Computed values

Pb2MgSSe2 [Imm2] | HSE06 | computed minimum direct band gap 1.676 eV | hole effective mass (harmonic mean over directions) 0.222 mₑ
P1 Sc2 Se1 [P6<sub>3</sub>/mmc] | MACE-MPA-0 (machine-learned potential) | shear modulus (VRH average) 59.97 GPa | VRH-averaged elastic modulus E 145.2 GPa | c<sub>11</sub> 153.7 GPa | c<sub>12</sub> 39.58 GPa | c<sub>13</sub> 51.22 GPa | c<sub>33</sub> 162.5 GPa
Mo1 N2 Zn1 [P6<sub>3</sub>/mmc], (10-10) biaxial strain, ε = -1.5% | PET-MAD-S 1.6+D3(BJ) (machine-learned potential) (remark: without LO-TO splitting) | highest-frequency Γ mode without LO–TO splitting 771 cm-1
Al1 Au3 Zn2 [Cmmm] | HSE06 | DOS within ~0.2 eV of E<sub>F</sub> 0.172 states/eV per atom
MoAu [Pmmn], on the lattice of TaAu | PBEsol (remark: doubtful) | mean magnitude of the group velocity on the Fermi surface 3.448 10⁵ m/s
As1 Ga2 P1 [Cm] | r2SCAN | volume 21.5 Å³/atom
Cu5In [P2/m] | r2SCAN | theoretical density 9.184 g cm⁻³ | mean nearest-neighbour distance 2.552 Å | average nearest-neighbor distance around In (CN = 12) 2.683 Å
Ag1 Ca2 Pt3 [R-3m] | HSE06 | c<sub>33</sub> 176.8 GPa | c<sub>44</sub> 38.13 GPa | Poisson's ratio ν<sub>H</sub> in the Hill approximation 0.319 | longitudinal wave velocity of the polycrystalline aggregate 4.037 km s⁻¹ | polycrystalline shear wave velocity 2.083 km s⁻¹ | Debye temperature from elastic constants 258.3 K
Cd2 Mg2 S5 Zn1 [Imm2] | PBEsol | volume 22.6 Å³/atom
w-AlN | GW (G0W0@HSE06) | computed VBM–CBM gap 6.33 eV [experiment: band gap = 6.2 eV (adamantine, 300 K)]
Ag3 Cu1 Nb6 [Amm2] | PBEsol (remark: doubtful: it relaxed to a cell whose proportions differ from the given one's by over 8%) | DOS within ~0.4 eV of E<sub>F</sub> 0.627 states/eV per atom | shear modulus (VRH average) 65.32 GPa | VRH-averaged elastic modulus E 173.3 GPa | highest Γ-point phonon frequency of the simulation cell 248.7 cm-1 | ΔH<sub>mix</sub> relative to Nb<sub>3</sub>Cu<sub>2</sub> (I4/mmm) and Nb<sub>3</sub>Ag<sub>2</sub> (I4/mmm) 14.78 meV/atom | Poisson's ratio ν<sub>H</sub> in the Hill approximation 0.327
N4 Nb1 V2 Zr1 [Pmm2] | r2SCAN | theoretical density 7.167 g cm⁻³ | mean nearest-neighbour distance 2.116 Å | cell parameter a 2.942 Å | b-axis length 5.363 Å | lattice parameter c 5.023 Å | average of the 6 shortest interatomic distances from the V site 2.108 Å
Be1 Hg3 S3 Te1 [R3m] | SOGGA | volume 23.8 Å³/atom
Al2 Ga1 N4 Sc1 [P-42m] | PET-MAD-S 1.6 (machine-learned potential) | enthalpy of formation -1.38 eV atom⁻¹
Al1 Cd2 Cu1 Se4 [I-42m] | optB88-vdW | hole effective mass (harmonic mean over directions) 0.447 mₑ
CuHg2InS4 [Cm] | MACE-MPA-0 (machine-learned potential) | enthalpy of formation -0.29 eV atom⁻¹